Computed values

crystal, space group, system, theory, result
CoGe, P63/mmc, started as wurtzite, HSE12s, mean density of states in a window of roughly ±0.2 eV centred on EF 0.517 states/eV per atom; ⟨vF⟩ 5.558 10⁵ m/s
ordered Hf0.5Zr0.5S0.5Te0.5Se, "Pm, #6", ε_biax = -1.5% in the (100) plane, SCAN+rVV10, mean density of states in a window of roughly ±0.2 eV centred on EF 0.086 states/eV per atom
C2Cr3MoNb, "Cm, #8", "uniaxially strained by +2% along [001], zero transverse strain", r2SCAN, E(ε) − E(0) 4.470 meV/atom; uniaxial stress σ (positive in tension) 6.615 GPa
ordered AgCl0.5I0.5, "P3m1, #156", -, LDA, enthalpy of formation -0.41 eV atom⁻¹